Computed values

* BCoMn (space group Fmmm): DFT-PBEsol volume 9 Å³ per atom
* Ra2LaMoO6 (space group Fm-3m), -1.5% biaxial strain in the (001) plane: DFT-PBEsol (remark: without LO-TO splitting) highest zone-center phonon frequency 780 cm⁻¹
* CHfNb (space group R3m), at the lattice parameters of TiNbC: DFT-PBEsol resistivity times mean free path, ρλ (in the basal plane) 10.91 10⁻¹⁶ Ω m², resistivity times mean free path, ρλ (along c) 8.352 10⁻¹⁶ Ω m²
* As₂Cu₃Mo (space group P-4m2): DFT-PBEsol (remark: without LO-TO splitting) highest zone-center phonon frequency 263 cm⁻¹